## gas-phase reaction BMe2Et → BMe2 + Et
a collision-limit estimate on ωB97M-V//PBE0-D3(BJ) results
remark: not checked against measurements
maximum possible log10 k∞ at 200 °C, k∞ in s⁻¹: -26.7
maximum possible log10 k∞ at 300 °C, k∞ in s⁻¹: -18.5
maximum possible log10 k∞ at 400 °C, k∞ in s⁻¹: -12.8

## gas-phase reaction BF3(thf) → BF3 + THF, thf: tetrahydrofuran
a collision-limit estimate on ωB97M-V//PBE0-D3(BJ) results
remark: not checked against measurements
maximum possible log10 k∞ at 200 °C, k∞ in s⁻¹: 10.4
maximum possible log10 k∞ at 300 °C, k∞ in s⁻¹: 11.8
maximum possible log10 k∞ at 400 °C, k∞ in s⁻¹: 12.7

## gas-phase reaction Ba(NEt2)2 → Ba(NEt2) + NEt2
a collision-limit estimate on r²SCAN-D4//PBE0-D3(BJ) results
remark: not checked against measurements
maximum possible log10 k∞ at 200 °C, k∞ in s⁻¹: -8.1
maximum possible log10 k∞ at 300 °C, k∞ in s⁻¹: -3.2
maximum possible log10 k∞ at 400 °C, k∞ in s⁻¹: 0.2

## the gas-phase reaction LaCp2(SH) → LaCp2 + SH
a collision-limit estimate on PBE0-D3(BJ) results
remark: not checked against measurements
maximum possible log10 k∞ at 200 °C, k∞ in s⁻¹: -26.5
maximum possible log10 k∞ at 300 °C, k∞ in s⁻¹: -19.0
maximum possible log10 k∞ at 400 °C, k∞ in s⁻¹: -13.7

## gas-phase reaction PdCl → Pd + Cl
a collision-limit estimate on CCSD(T)//PBE0-D3(BJ) results
remark: not checked against measurements
maximum possible log10 k∞ at 200 °C, k∞ in s⁻¹: -16.2
maximum possible log10 k∞ at 300 °C, k∞ in s⁻¹: -10.9
maximum possible log10 k∞ at 400 °C, k∞ in s⁻¹: -7.2

## the gas-phase reaction Sc(iPr)3 → Sc(iPr)2 + iPr
a collision-limit estimate on CCSD(T)//PBE0-D3(BJ) results
remark: not checked against measurements
maximum possible log10 k∞ at 200 °C, k∞ in s⁻¹: -11.0
maximum possible log10 k∞ at 300 °C, k∞ in s⁻¹: -5.6
maximum possible log10 k∞ at 400 °C, k∞ in s⁻¹: -1.8

## gas-phase reaction [ZnFCl]2 → 2 ZnFCl
a collision-limit estimate on r²SCAN-D4//PBE0-D3(BJ) results
remark: not checked against measurements
maximum possible log10 k∞ at 200 °C, k∞ in s⁻¹: 2.5
maximum possible log10 k∞ at 300 °C, k∞ in s⁻¹: 5.1
maximum possible log10 k∞ at 400 °C, k∞ in s⁻¹: 7.0

## gas-phase reaction [ScF3]2 → 2 ScF3
a collision-limit estimate on ωB97M-V//PBE0-D3(BJ) results
remark: not checked against measurements
maximum possible log10 k∞ at 200 °C, k∞ in s⁻¹: -7.9
maximum possible log10 k∞ at 300 °C, k∞ in s⁻¹: -3.4
maximum possible log10 k∞ at 400 °C, k∞ in s⁻¹: -0.2

## gas-phase reaction [Hf(OiPr)4]2 → 2 Hf(OiPr)4
a collision-limit estimate on PBE0-D3(BJ) results
remark: not checked against measurements; at the collision or kT/h limit
maximum possible log10 k∞ at 400 °C, k∞ in s⁻¹: 13.1

## gas-phase reaction SbCl2(NEtMe) → SbCl2 + NEtMe
a collision-limit estimate on CCSD(T)//PBE0-D3(BJ) results
remark: not checked against measurements
maximum possible log10 k∞ at 200 °C, k∞ in s⁻¹: -6.9
maximum possible log10 k∞ at 300 °C, k∞ in s⁻¹: -2.3
maximum possible log10 k∞ at 400 °C, k∞ in s⁻¹: 1.0

## gas-phase reaction WCl4(OiPr)2 → WCl4(OiPr) + OiPr
a collision-limit estimate on ωB97M(2)//PBE0-D3(BJ) results
remark: not checked against measurements
maximum possible log10 k∞ at 200 °C, k∞ in s⁻¹: -12.2
maximum possible log10 k∞ at 300 °C, k∞ in s⁻¹: -6.4
maximum possible log10 k∞ at 400 °C, k∞ in s⁻¹: -2.3

## gas-phase reaction SiMe3(NEt2) → SiMe2(NEt2) + Me
a collision-limit estimate on ωB97M(2)//PBE0-D3(BJ) results
remark: not checked against measurements
maximum possible log10 k∞ at 200 °C, k∞ in s⁻¹: -23.8
maximum possible log10 k∞ at 300 °C, k∞ in s⁻¹: -16.4
maximum possible log10 k∞ at 400 °C, k∞ in s⁻¹: -11.2

## gas-phase reaction SnCl3(acac) → SnCl3 + acac, acac: acetylacetonato
a collision-limit estimate on ωB97M-V//PBE0-D3(BJ) results
remark: not checked against measurements
maximum possible log10 k∞ at 200 °C, k∞ in s⁻¹: -13.0
maximum possible log10 k∞ at 300 °C, k∞ in s⁻¹: -7.2
maximum possible log10 k∞ at 400 °C, k∞ in s⁻¹: -3.1

## gas-phase reaction Bi(tBu)Cl2 → BiCl2 + tBu
a collision-limit estimate on PBE0-D3(BJ) results
remark: not checked against measurements
maximum possible log10 k∞ at 200 °C, k∞ in s⁻¹: 0.3
maximum possible log10 k∞ at 300 °C, k∞ in s⁻¹: 3.8
maximum possible log10 k∞ at 400 °C, k∞ in s⁻¹: 6.1

## the gas-phase reaction ZrCl3(NSi2H6) → ZrCl3 + NSi2H6, NSi2H6: disilylamido
a collision-limit estimate on PBE0-D3(BJ) results
remark: not checked against measurements
maximum possible log10 k∞ at 200 °C, k∞ in s⁻¹: -29.0
maximum possible log10 k∞ at 300 °C, k∞ in s⁻¹: -20.5
maximum possible log10 k∞ at 400 °C, k∞ in s⁻¹: -14.6

## gas-phase reaction RhCl(cod) → RhCl + cod, cod: 1,5-cyclooctadiene
a collision-limit estimate on ωB97M-V//PBE0-D3(BJ) results
remark: not checked against measurements; unsure, as CCSD(T) disagrees; spin-orbit coupling is treated only roughly
maximum possible log10 k∞ at 200 °C, k∞ in s⁻¹: -13.6
maximum possible log10 k∞ at 300 °C, k∞ in s⁻¹: -7.9
maximum possible log10 k∞ at 400 °C, k∞ in s⁻¹: -3.8

## the gas-phase reaction SeHMe → SeH + Me
a collision-limit estimate on ωB97M(2)//PBE0-D3(BJ) results
remark: not checked against measurements
maximum possible log10 k∞ at 200 °C, k∞ in s⁻¹: -12.8
maximum possible log10 k∞ at 300 °C, k∞ in s⁻¹: -7.6
maximum possible log10 k∞ at 400 °C, k∞ in s⁻¹: -3.9

## gas-phase reaction ZrF4(OMe2) → ZrF4 + Me2O
a collision-limit estimate on CCSD(T)//PBE0-D3(BJ) results
remark: not checked against measurements
maximum possible log10 k∞ at 200 °C, k∞ in s⁻¹: 7.6
maximum possible log10 k∞ at 300 °C, k∞ in s⁻¹: 9.3
maximum possible log10 k∞ at 400 °C, k∞ in s⁻¹: 10.4

## the gas-phase reaction RhBr3 → RhBr2 + Br
a collision-limit estimate on CCSD(T)//PBE0-D3(BJ) results
remark: not checked against measurements; a ground state's spin is unsure; the program warned about an electronic state
maximum possible log10 k∞ at 200 °C, k∞ in s⁻¹: -9.6
maximum possible log10 k∞ at 300 °C, k∞ in s⁻¹: -5.1
maximum possible log10 k∞ at 400 °C, k∞ in s⁻¹: -2.0

## the gas-phase reaction Ir(MeCp)(cod) → Ir(MeCp) + cod, cod: 1,5-cyclooctadiene
a collision-limit estimate on ωB97M(2)//PBE0-D3(BJ) results
remark: not checked against measurements
maximum possible log10 k∞ at 200 °C, k∞ in s⁻¹: -37.5
maximum possible log10 k∞ at 300 °C, k∞ in s⁻¹: -27.2
maximum possible log10 k∞ at 400 °C, k∞ in s⁻¹: -20.0

## gas-phase reaction TaCl4(NC4H8) → TaCl4 + NC4H8, NC4H8: pyrrolidino
a collision-limit estimate on ωB97M(2)//PBE0-D3(BJ) results
remark: not checked against measurements
maximum possible log10 k∞ at 200 °C, k∞ in s⁻¹: -16.4
maximum possible log10 k∞ at 300 °C, k∞ in s⁻¹: -10.0
maximum possible log10 k∞ at 400 °C, k∞ in s⁻¹: -5.6

## the gas-phase reaction ZnCl(Me-amd) → ZnCl + Me-amd, Me-amd: N,N'-dimethylacetamidinato
a collision-limit estimate on ωB97M(2)//PBE0-D3(BJ) results
remark: not checked against measurements
maximum possible log10 k∞ at 200 °C, k∞ in s⁻¹: -22.4
maximum possible log10 k∞ at 300 °C, k∞ in s⁻¹: -15.2
maximum possible log10 k∞ at 400 °C, k∞ in s⁻¹: -10.2

## gas-phase reaction Mo(OH)6 → Mo(OH)5 + OH
a collision-limit estimate on r²SCAN-D4//PBE0-D3(BJ) results
remark: not checked against measurements
maximum possible log10 k∞ at 200 °C, k∞ in s⁻¹: -7.4
maximum possible log10 k∞ at 300 °C, k∞ in s⁻¹: -2.8
maximum possible log10 k∞ at 400 °C, k∞ in s⁻¹: 0.5

## the gas-phase reaction BiCl2(NEt2) → BiCl2 + NEt2
a collision-limit estimate on r²SCAN-D4//PBE0-D3(BJ) results
remark: not checked against measurements
maximum possible log10 k∞ at 200 °C, k∞ in s⁻¹: 1.1
maximum possible log10 k∞ at 300 °C, k∞ in s⁻¹: 4.3
maximum possible log10 k∞ at 400 °C, k∞ in s⁻¹: 6.6